DFT results

compound	space group	theory	incompressibility [GPa]
ScOF	Pca2_1, orthorhombic	r2SCAN	148